DFT results

According to MACE-MPA-0 (machine-learned potential), orthorhombic TiCo2Ga3 in Cmcm has a G_VRH of 23.43 GPa, a polycrystalline Young's modulus (Hill) of 65.61 GPa, a highest phonon frequency at q = 0 for the cell used in the calculation of 249.3 cm^-1, a polycrystalline Poisson's ratio ν (Hill average) of 0.400, a vL (polycrystal) of 4.347 km/s and a S-wave velocity of the polycrystalline material of 1.776 km/s.
According to PET-MAD-S 1.6 (machine-learned potential), hexagonal W4Mo3C7 in P-6m2 has a G_VRH of 200.9 GPa, a polycrystalline Young's modulus (Hill) of 495.2 GPa, an elastic stiffness constant C11 of 556.1 GPa, an elastic stiffness constant C12 of 161.3 GPa, an elastic stiffness constant C13 of 162.6 GPa and an elastic stiffness constant C33 of 709.5 GPa.
According to SevenNet-l3i5 (machine-learned potential), SrMnRhGe2 in I-4m2 has a G_VRH of 28.56 GPa, a polycrystalline Young's modulus (Hill) of 72.86 GPa, an elastic stiffness constant C11 of 105.2 GPa, an elastic stiffness constant C12 of 29.44 GPa, an elastic stiffness constant C13 of 42.82 GPa and an elastic stiffness constant C33 of 59.49 GPa.
According to SevenNet-l3i5 (machine-learned potential), orthorhombic Nb3HfV2GeSi2 in Amm2 has a G_VRH of 59.47 GPa, a polycrystalline Young's modulus (Hill) of 158.4 GPa, a highest phonon frequency at q = 0 for the cell used in the calculation of 369.0 cm^-1, a formation energy referenced to the P-62m phases of Nb3Hf3GeSi2 and Nb3V3GeSi2 of -1.099 meV atom⁻¹, a polycrystalline Poisson's ratio ν (Hill average) of 0.332 and a vL (polycrystal) of 5.469 km/s.
According to PET-OMAD-S (machine-learned potential), monoclinic GaAl3N2P2 in Cm has a G_VRH of 57.55 GPa, a polycrystalline Young's modulus (Hill) of 147.8 GPa, a polycrystalline Poisson's ratio ν (Hill average) of 0.284, a Vickers hardness predicted by an empirical model of 8.690 GPa, a vL (polycrystal) of 7.564 km/s and a S-wave velocity of the polycrystalline material of 4.155 km/s.
At the PET-MAD-S 1.6 (machine-learned potential) level, triclinic Ag7Al3 in P-1 shows a G_VRH of 19.91 GPa, a polycrystalline Young's modulus (Hill) of 55.57 GPa, a polycrystalline Poisson's ratio ν (Hill average) of 0.395, a vL (polycrystal) of 3.705 km/s, a S-wave velocity of the polycrystalline material of 1.542 km/s and a Debye characteristic temperature from elastic data of 203.7 K.
According to PET-OMat-S (machine-learned potential), orthorhombic Ca2Au3InAl2Ga2 in I2_12_12_1 has a G_VRH of 19.65 GPa, a polycrystalline Young's modulus (Hill) of 53.82 GPa, a highest phonon frequency at q = 0 for the cell used in the calculation of 320.0 cm^-1, a formation energy referenced to the P-4m2 phases of Ca2Au3InGa4 and Ca2Au3InAl4 of 0.349 meV atom⁻¹, a polycrystalline Poisson's ratio ν (Hill average) of 0.369 and a vL (polycrystal) of 3.529 km/s.
According to BLYP, orthorhombic FrLi2As in Pmmn has a G_VRH of 8.19 GPa, a polycrystalline Young's modulus (Hill) of 20.80 GPa, a polycrystalline Poisson's ratio ν (Hill average) of 0.271, a vL (polycrystal) of 2.465 km/s and a S-wave velocity of the polycrystalline material of 1.382 km/s.
According to EAM (force field), Pt4CoNiCu8 in P2/m has a G_VRH of 45.74 GPa, a polycrystalline Young's modulus (Hill) of 124.5 GPa, a highest phonon frequency at q = 0 for the cell used in the calculation of 279.6 cm^-1, a formation energy referenced to the R-3m phases of Pt2NiCu4 and Pt2CoCu4 of 0.091 meV atom⁻¹, a polycrystalline Poisson's ratio ν (Hill average) of 0.361 and a vL (polycrystal) of 3.938 km/s.
According to MEAM (force field), trigonal Fe3Co5 in P3m1 has a G_VRH of 73.04 GPa, a polycrystalline Young's modulus (Hill) of 195.2 GPa, an elastic stiffness constant C11 of 292.7 GPa, an elastic stiffness constant C12 of 153.4 GPa, an elastic stiffness constant C13 of 135.3 GPa and an elastic stiffness constant C33 of 355.5 GPa.
At the MACE-MPA-0 (machine-learned potential) level, monoclinic PbTiAlSnO6 in Pm (remark: doubtful: it relaxed to a cell whose proportions differ from the given one's by over 8%) shows a G_VRH of 40.61 GPa, a polycrystalline Young's modulus (Hill) of 102.5 GPa, a highest phonon frequency at q = 0 for the cell used in the calculation of 793.8 cm^-1, a formation energy referenced to the Amm2 phases of PbTi2SnO6 and PbAl2SnO6 of 40.87 meV atom⁻¹, a polycrystalline Poisson's ratio ν (Hill average) of 0.262 and a vL (polycrystal) of 4.479 km/s.
At the PET-OMat-S (machine-learned potential) level, hexagonal ZrMn6AlIn4Sn in P-6m2 shows a G_VRH of 48.04 GPa, a polycrystalline Young's modulus (Hill) of 118.8 GPa, an elastic stiffness constant C11 of 147.4 GPa, an elastic stiffness constant C12 of 53.61 GPa, an elastic stiffness constant C13 of 22.78 GPa and an elastic stiffness constant C33 of 184.5 GPa.
According to N12, hexagonal Ta4Nb3N7 in P-6m2 has a G_VRH of 262.5 GPa, a polycrystalline Young's modulus (Hill) of 631.7 GPa, an elastic stiffness constant C11 of 687.8 GPa, an elastic stiffness constant C12 of 185.9 GPa and an elastic stiffness constant C13 of 151.2 GPa.
At the PET-OMat-S (machine-learned potential) level, tetragonal Sc5PtAu4 in P4/mmm shows a G_VRH of 27.22 GPa, a polycrystalline Young's modulus (Hill) of 75.20 GPa, an elastic stiffness constant C11 of 124.7 GPa, an elastic stiffness constant C12 of 96.03 GPa, an elastic stiffness constant C13 of 97.59 GPa and an elastic stiffness constant C33 of 120.2 GPa.
At the SevenNet-0 (machine-learned potential) level, monoclinic Ca3Mg2NbO6 in C2 shows a G_VRH of 56.75 GPa, a polycrystalline Young's modulus (Hill) of 146.8 GPa, a highest phonon frequency at q = 0 for the cell used in the calculation of 471.9 cm^-1, a formation energy referenced to the C2/m phases of Mg5NbO6 and Ca5NbO6 of 40.82 meV atom⁻¹, a polycrystalline Poisson's ratio ν (Hill average) of 0.294 and a vL (polycrystal) of 6.881 km/s.
According to PET-OMat-S (machine-learned potential), hexagonal TiCu2 in P6/mmm has a G_VRH of 60.93 GPa, a polycrystalline Young's modulus (Hill) of 159.1 GPa, an elastic stiffness constant C11 of 245.6 GPa, an elastic stiffness constant C12 of 97.45 GPa, an elastic stiffness constant C13 of 65.31 GPa and an elastic stiffness constant C33 of 280.0 GPa.
According to PET-MAD-S 1.6 (machine-learned potential), orthorhombic Cu4GaGe in Imma has a G_VRH of 41.57 GPa, a polycrystalline Young's modulus (Hill) of 111.6 GPa and a polycrystalline Poisson's ratio ν (Hill average) of 0.342.
According to MACE-MPA-0 (machine-learned potential), LaScRu2O6 in R3 has a G_VRH of 44.70 GPa, a polycrystalline Young's modulus (Hill) of 121.9 GPa, an elastic stiffness constant C11 of 202.5 GPa, an elastic stiffness constant C12 of 123.0 GPa, an elastic stiffness constant C13 of 120.6 GPa and an elastic stiffness constant C33 of 204.7 GPa.
At the SevenNet-0 (machine-learned potential) level, Sr2ScO3F in P4/nmm shows a G_VRH of 41.49 GPa, a polycrystalline Young's modulus (Hill) of 108.1 GPa, an elastic stiffness constant C11 of 147.8 GPa, an elastic stiffness constant C12 of 61.51 GPa, an elastic stiffness constant C13 of 61.71 GPa and an elastic stiffness constant C33 of 153.6 GPa.
At the LDA level, cubic Ca6Si2NF in Fm-3m shows a G_VRH of 49.37 GPa, a polycrystalline Young's modulus (Hill) of 116.7 GPa, an elastic stiffness constant C11 of 131.9 GPa, an elastic stiffness constant C12 of 25.53 GPa, an elastic stiffness constant C44 of 46.99 GPa and a highest phonon frequency at q = 0 for the cell used in the calculation of 486.0 cm^-1.
According to PET-OMat-S (machine-learned potential), monoclinic Cd6S5Se in Cm has a G_VRH of 16.93 GPa, a polycrystalline Young's modulus (Hill) of 45.76 GPa, a polycrystalline Poisson's ratio ν (Hill average) of 0.352, a vL (polycrystal) of 3.957 km/s, a S-wave velocity of the polycrystalline material of 1.893 km/s and a Debye characteristic temperature from elastic data of 211.9 K.
At the MACE-MPA-0 (machine-learned potential) level, monoclinic Ta5Ru in C2/m shows a G_VRH of 77.35 GPa, a polycrystalline Young's modulus (Hill) of 210.6 GPa, a polycrystalline Poisson's ratio ν (Hill average) of 0.361, a vL (polycrystal) of 4.718 km/s, a S-wave velocity of the polycrystalline material of 2.199 km/s and a Debye characteristic temperature from elastic data of 284.5 K.
According to PBEsol, SrV2O6 in C2/c has a G_VRH of 11.98 GPa, a polycrystalline Young's modulus (Hill) of 31.66 GPa, a polycrystalline Poisson's ratio ν (Hill average) of 0.322, a vL (polycrystal) of 3.913 km/s and a S-wave velocity of the polycrystalline material of 2.006 km/s.
At the PET-OMat-S (machine-learned potential) level, monoclinic NaSbSeS in P2/m shows a G_VRH of 21.62 GPa, a polycrystalline Young's modulus (Hill) of 54.59 GPa, a highest phonon frequency at q = 0 for the cell used in the calculation of 218.1 cm^-1, a polycrystalline Poisson's ratio ν (Hill average) of 0.263, a vL (polycrystal) of 3.973 km/s and a S-wave velocity of the polycrystalline material of 2.254 km/s.